Computed values

* wurtzite Al0.67Sc0.33N(0001) capacitor with short-circuited Pt(111) electrodes, 8 cation planes thick, ordered alloy with zigzag chains of the rarer cation, fcc Pt strained to fit the film, abrupt single-domain model, with Ta in place of the metal of the electrode's first plane at its top interface, polarized toward the top interface, planes counted from the interface that the polarization points away from: r²SCAN+rVV10 (remark: not checked against measurements; an electrode reconstructed) DOS at the Fermi level in cation layer 1 0.021 per eV per cation, DOS at the Fermi level in cation layer 2 0.0032 per eV per cation, DOS at the Fermi level in cation layer 3 0.00035 per eV per cation, DOS at the Fermi level in cation layer 4 8.1e-05 per eV per cation, DOS at the Fermi level in cation layer 5 0.00025 per eV per cation, DOS at the Fermi level in cation layer 6 0.00091 per eV per cation
* a shorted capacitor of polar (Pca21) Hf0.5Zr0.5O2 (001) between Ti-ended TiN(111) electrodes, 8 cation planes thick, ordered alloy, rock-salt TiN strained to fit the film, abrupt single-domain model, polarization counted from cubic fluorite, polarized from bottom to top, with one added H atom between cation planes 2 and 3 from the bottom, one per 79 Å², neutral cell, planes counted from the interface that the polarization points away from: r²SCAN+rVV10 (remark: not checked against measurements; the defect may be spread over several sites; the film became distorted at an interface) DOS at the Fermi level in cation layer 1 0.25 per eV per cation, DOS at the Fermi level in cation layer 2 0.034 per eV per cation, DOS at the Fermi level in cation layer 3 0.0047 per eV per cation, DOS at the Fermi level in cation layer 4 0.0012 per eV per cation, DOS at the Fermi level in cation layer 5 0.0044 per eV per cation, DOS at the Fermi level in cation layer 6 0.039 per eV per cation
* short-circuited TiN(111)/Al0.67Sc0.33N(0001)/TiN(111) capacitor with a wurtzite film and Ti-terminated electrodes, 8 cation planes thick, ordered alloy with zigzag chains of the rarer cation, rock-salt TiN strained to fit the film, abrupt single-domain model, with Hf in place of all the outermost cations at its top interface, polarized away from the top interface, planes counted from the interface that the polarization points away from: r²SCAN+rVV10 (remark: not checked against measurements; the electrode is strained by up to 5.6%) DOS at the Fermi level in cation layer 1 0.36 per eV per cation, DOS at the Fermi level in cation layer 2 0.064 per eV per cation, DOS at the Fermi level in cation layer 3 0.0043 per eV per cation, DOS at the Fermi level in cation layer 4 0.00093 per eV per cation, DOS at the Fermi level in cation layer 5 0.00026 per eV per cation, DOS at the Fermi level in cation layer 6 0.00096 per eV per cation
* a shorted capacitor of wurtzite Zn0.67Mg0.33O (0001) between Al-ended NiAl(001) electrodes, 8 cation planes thick, ordered alloy with zigzag chains of the rarer cation, CsCl-type NiAl strained to fit the film, single domain, planes counted from the interface that the polarization points away from: r²SCAN+rVV10 (remark: not checked against measurements; an interface reacted) DOS at the Fermi level in cation layer 1 0.017 per eV per cation, DOS at the Fermi level in cation layer 2 0.011 per eV per cation, DOS at the Fermi level in cation layer 3 0.011 per eV per cation, DOS at the Fermi level in cation layer 4 0.010 per eV per cation, DOS at the Fermi level in cation layer 5 0.0074 per eV per cation, DOS at the Fermi level in cation layer 6 0.0065 per eV per cation